When the (010) surface of Ag2ZnSiSe3S (Cm) is calculated with DFT-r2SCAN (remark: on (010), C next to Ag and Zn, H to Se), the r2SCAN dissociative adsorption energy of CH4 (adjacent fragments) is 1.00 eV.
When a (110) slab of tetragonal MnRuSn4 (I422, tetragonal) is calculated with DFT-r2SCAN (remark: on the second side of (110), C next to Ru, H to Mn and Ru), the r2SCAN dissociative adsorption energy of CH4 (adjacent fragments) is 0.89 eV.
We ran DFT-r2SCAN on a (001) slab of tetragonal BaLaSn (I4/mmm, tetragonal) (remark: on (001), C next to Ba, H to Sn) and found that its r2SCAN dissociative adsorption energy of CH4 (adjacent fragments) is 1.27 eV.
When a (10-10) slab of hexagonal LiBaP (P6_3/mmc, hexagonal) is calculated with DFT-r2SCAN (remark: on (10−10), C next to Ba and Li, H to P), the r2SCAN dissociative adsorption energy of CH4 (adjacent fragments) is 0.38 eV.
We ran DFT-r2SCAN on a (101) slab of monoclinic Cu2Ga2Te3S (C2, monoclinic) (remark: on (101), C next to Ga, H to S) and found that its r2SCAN dissociative adsorption energy of CH4 (adjacent fragments) is 1.09 eV.
We ran DFT-r2SCAN on the (11-20) surface of Fe5Co2 (R-3m) (remark: on (11−20), next to Co and Fe) and found that its r2SCAN dissociative adsorption energy of CH4 (adjacent fragments) is -0.41 eV.
We ran DFT-r2SCAN on a (110) slab of cubic SmPd3Se4 (Pm-3n, cubic) (remark: on the second side of (110), nearest to Pd) and found that its r2SCAN dissociative adsorption energy of CH4 (adjacent fragments) is 0.57 eV.
We ran DFT-r2SCAN on a (010) slab of orthorhombic Ti5V (Amm2, orthorhombic) (remark: on (010), C next to Ti, H to Ti and V) and found that its r2SCAN dissociative adsorption energy of CH4 (adjacent fragments) is -0.80 eV.